## SbO₂F in Pnma, no. 62
hybrid DFT (HSE06) results
calculated least direct gap: 3.34 eV

## Cs2CrSnCl6 in C2/c
r²SCAN+U+rVV10 results
remark: the magnetic order is undecided
largest atomic moment: 3.42 μB
magnetisation: 0.15 T
lead of parallel spins over the best other order: 0.0 meV per magnetic atom

## CuTiO3 in Cc
r²SCANh results
calculated least direct gap: 2.48 eV
density: 5.19 g/cm³

## CsTlTe in F4̄3m, no. 216
DFT-PBE results
volume: 69.1 Å³/atom